First-principles data

clean GaN(0001)-(2×2) with Ga adatoms, reaction SiH4(g) → SiH3* + H* (dissociative adsorption; SiH3 goes to the Ga adatom and H to the Ga rest atom) at an adatom and the nearest rest atom (bare Ga and bare Ga), 1.05 nm² simulation cell by RPBE//r²SCAN+rVV10 (remark: not checked against measurements; other bonds change too; the product isn't quite the equation's) => reaction energy (from the separated reactants to the product) -0.57 eV
decomposition of adsorbed CH2C to adsorbed CH2 and adsorbed atomic carbon over the Si-terminated (011) surface of MnP-structured RhSi (lattice constants b < a < c) by RPBE//rev-vdW-DF2 (remark: not checked against measurements) => reaction energy (each species adsorbed separately) 1.07 eV